Compound & Symmetry & System & Theory & Surface energy per unit area [J/m^2] \\
\hline
Cu2MgSiTe4 & I-42m & (101) surface & r2SCAN & 0.41 \\